Calculated properties

Within TPSS, InZr3 (Pm-3n, cubic) is found to have a D(E) averaged from about 0.2 eV below to about 0.2 eV above EF of 1.153 states/eV per atom. SrAsH (P21/m, monoclinic) (+1.6% biaxial strain in the (010) plane, other dimensions held) was studied in DD-RSH-CAM, where its computed min. direct gap equals 1.709 eV. Al2SrBa2AsP3 (Cm, monoclinic) was studied in SevenNet-0 (machine-learned potential), where its Hill shear modulus equals 16.57 GPa, its Young's modulus (Voigt–Reuss–Hill average) equals 43.14 GPa, its Poisson's ratio νH in the Hill approximation equals 0.302, its polycrystalline longitudinal sound velocity equals 3.838 km/s, its shear sound speed (polycrystalline) equals 2.046 km/s and its Debye temperature from elastic constants equals 226.2 K. smithsonite (ZnCO3) (R-3c) was studied in hybrid DFT (HSE06), where its computed min. direct gap equals 6.815 eV.